Relaxed structures from a DFT study of these cases, among others:
- the reaction 1/2 S2(g) → S(surface) on initially bare Mo(211), after adsorbing 1.0 S per nm²
- the reaction S(g) → S(surface) on initially bare Mo(211), after adsorbing 1.0 S per nm²
- the reaction H2S(g) → S(surface) + H2(g) on initially bare Mo(211), after adsorbing 1.0 S per nm²
- the removal of one surface atom as Mo(g) on initially bare Mo(211), after adsorbing 1.0 S per nm²
- the removal of one surface atom as Mo(g) on bare Mo(211)
- the reaction 1/2 S2(g) → S(surface) on initially bare Mo(211), after adsorbing 2.1 S per nm²
- the reaction S(g) → S(surface) on initially bare Mo(211), after adsorbing 2.1 S per nm²
- the reaction H2S(g) → S(surface) + H2(g) on initially bare Mo(211), after adsorbing 2.1 S per nm²

They can include metastable forms and reference structures, such as a clean host or a free molecule. Learned potentials proposed many of the starting structures, and made any amorphous part.

The surface at one coverage (Mo64S16, net moment 0.8 μB), relaxed in r2SCAN+rVV10 with the first 24 atoms held:
80
Lattice="10.8912 0 0 0 8.8926 0 0 0 28" pbc="T T F"
Mo 1.815 2.223 2
Mo 4.538 2.223 2
Mo 7.261 2.223 2
Mo 9.984 2.223 2
Mo 1.815 6.67 2
Mo 4.538 6.67 2
Mo 7.261 6.67 2
Mo 9.984 6.67 2
Mo 0.908 0 3.284
Mo 3.63 0 3.284
Mo 6.353 0 3.284
Mo 9.076 0 3.284
Mo 0.908 4.446 3.284
Mo 3.63 4.446 3.284
Mo 6.353 4.446 3.284
Mo 9.076 4.446 3.284
Mo 0 2.223 4.567
Mo 2.723 2.223 4.567
Mo 5.446 2.223 4.567
Mo 8.168 2.223 4.567
Mo 0 6.67 4.567
Mo 2.723 6.67 4.567
Mo 5.446 6.67 4.567
Mo 8.168 6.67 4.567
Mo 4.558 0.011 5.816
Mo 7.259 0 5.836
Mo 1.839 4.437 5.824
Mo 7.28 4.448 5.811
Mo 4.57 4.45 5.81
Mo 10.017 4.458 5.852
Mo 1.808 8.89 5.852
Mo 9.997 8.881 5.859
Mo 0.917 2.213 7.114
Mo 3.666 2.18 7.093
Mo 9.088 2.196 7.139
Mo 3.679 6.713 7.084
Mo 6.382 2.235 7.176
Mo 0.936 6.687 7.15
Mo 6.366 6.683 7.156
Mo 9.097 6.681 7.15
Mo 2.807 4.429 8.304
Mo 8.266 4.45 8.33
Mo 2.804 0.018 8.395
Mo 0.069 4.357 8.425
Mo 5.477 4.519 8.388
Mo 8.232 8.87 8.419
Mo 5.476 0.008 8.48
Mo 0.001 0.011 8.564
S 1.611 6.188 9.394
Mo 1.872 2.206 9.635
Mo 9.922 2.201 9.612
Mo 4.54 2.45 9.612
Mo 10.042 6.618 9.628
Mo 4.208 6.559 9.708
Mo 7.204 2.22 9.764
Mo 7.122 6.649 9.782
S 8.026 4.526 10.638
S 1.653 8.853 10.621
S 6.324 8.674 10.655
Mo 3.902 0.357 11.067
Mo 8.725 8.648 11.086
S 0.639 3.68 11.197
Mo 5.693 4.636 11.304
Mo 0.261 1.421 11.816
S 8.787 1.964 11.832
Mo 3.037 3.438 11.827
S 3.576 5.724 11.836
S 5.173 2.32 11.957
S 10.344 7.173 11.965
Mo 5.535 7.096 12.296
Mo 8.2 6.074 12.374
S 7.551 8.147 13.257
S 3.862 8.567 13.409
Mo 0.679 3.385 13.534
S 6.301 5.21 13.609
S 9.807 4.746 13.859
S 0.168 1.174 14.2
S 2.951 3.463 14.217
Mo 2.489 1.198 14.427
S 2.738 0.922 16.495
